With HISS, we obtain for the (010) facet of Ga2AlBAs4 (Cm) (9.6 Å thick) an ionization energy of 5.67 eV.